Simulation summary

Compound & Case & Theory & Remark & ¹⁷O quadrupole coupling constant (C_Q) [MHz] \\
\hline
amorphous InGaZnO4 of low density (5.53 g/cm³) & O atom (bonded to 2 In and 1 Ga; 3.33 Å from the defect) at an O vacancy holding one H (charge +1; as H on metal; the missing O was bonded to 1 In, 1 Ga and 2 Zn; nearest metals Ga at 1.9 Å, Zn at 2.0 Å, In at 2.3 Å, Zn at 2.6 Å and Ga at 3.5 Å) & LAK on r²SCAN geometries & such values missed their lab check; a learned potential made the glass & 3.99 \\